With r2SCAN+U+rVV10, we obtain for triclinic BiMn2Cl8 (P-1) a volume of 27.0 Å^3/atom.
With r2SCAN, we obtain for monoclinic Mn5As (C2/m) a volume of 14.3 Å^3/atom.
With r2SCAN+rVV10, we obtain for C22H22Ag2N8O6S2 (P-1) a volume of 10.0 Å^3/atom.
Calculations on MgPt5Ge (P4/mmm) with r2SCAN yield a volume of 15.8 Å^3/atom.